DFT results

Q: What does r²SCAN+rVV10 give for monoclinic (NH4)3Zr2(SO4)F9·2H2O (C2/m)?
A: The S NQCC (absolute value) is 1.07 MHz and the highest zero-field quadrupole resonance frequency of the S nuclei is 0.571 MHz.

Q: What does r2SCAN give for orthorhombic ScGa (Cmmm)?
A: The Ga NQCC (absolute value) is 23.7 MHz and the highest zero-field quadrupole resonance frequency of the Ga nuclei is 13.0 MHz.

Q: What does r²SCAN+rVV10 give for orthorhombic K2NaScBi2 (Ibam)?
A: The Na NQCC (absolute value) is 1.86 MHz, the highest zero-field quadrupole resonance frequency of the Na nuclei is 0.995 MHz, the principal component of the electric field gradient at the scandium site is -1.78 ×10²¹ V/m², the η of the EFG at Sc is 0.04, the Sc NQCC (absolute value) is 9.49 MHz and the highest zero-field quadrupole resonance frequency of the Sc nuclei is 2.03 MHz.

Task: estimate the r2SCAN result for Zr4BN (Imma).
Answer: N NQCC (absolute value) 0.345 MHz and highest zero-field quadrupole resonance frequency of the N nuclei 0.263 MHz

Q: What does r2SCAN give for tetragonal ScVCu4Zn2 (P4/mmm)?
A: The V NQCC (absolute value) is 0.671 MHz, the highest zero-field quadrupole resonance frequency of the V nuclei is 0.144 MHz, the principal component of the electric field gradient at the copper site is -0.78 ×10²¹ V/m², the η of the EFG at Cu is 0.71, the Cu NQCC (absolute value) is 4.17 MHz and the highest zero-field quadrupole resonance frequency of the Cu nuclei is 2.25 MHz.

Task: estimate the r2SCAN result for orthorhombic CaMgAu (Pnma).
Answer: Mg NQCC (absolute value) 2.71 MHz and highest zero-field quadrupole resonance frequency of the Mg nuclei 0.805 MHz

Q: What does r2SCAN give for TaNbInC (P-6m2)?
A: The Nb NQCC (absolute value) is 31.4 MHz, the highest zero-field quadrupole resonance frequency of the Nb nuclei is 5.24 MHz, the principal component of the electric field gradient at the carbon site is 0.14 ×10²¹ V/m² and the η of the EFG at C is 0.00.

Q: What does r²SCAN+U give for SmCrO4 (I4122)?
A: The O NQCC (absolute value) is 2.71 MHz and the highest zero-field quadrupole resonance frequency of the O nuclei is 0.725 MHz.

Q: What does r2SCAN give for triclinic LiAlMo2O8 (P-1)?
A: The Al NQCC (absolute value) is 2.99 MHz and the highest zero-field quadrupole resonance frequency of the Al nuclei is 0.796 MHz.

Q: What does r²SCAN+U give for tetragonal CuCr2O4 (I4_1/amd)?
A: The Cr NQCC (absolute value) is 5.13 MHz, the highest zero-field quadrupole resonance frequency of the Cr nuclei is 2.65 MHz, the principal component of the electric field gradient at the oxygen site is 2.79 ×10²¹ V/m², the η of the EFG at O is 0.31, the O NQCC (absolute value) is 1.73 MHz and the highest zero-field quadrupole resonance frequency of the O nuclei is 0.509 MHz.

Task: estimate the r2SCAN result for InN.
Answer: N NQCC (absolute value) 0.039 MHz and highest zero-field quadrupole resonance frequency of the N nuclei 0.029 MHz

Task: estimate the r²SCAN+rVV10 result for triclinic C19H18ClNO (P-1).
Answer: N NQCC (absolute value) 0.890 MHz, highest zero-field quadrupole resonance frequency of the N nuclei 0.727 MHz, principal component of the electric field gradient at the chlorine site 2.47 ×10²¹ V/m², η of the EFG at Cl 0.72, Cl NQCC (absolute value) 4.87 MHz and highest zero-field quadrupole resonance frequency of the Cl nuclei 2.64 MHz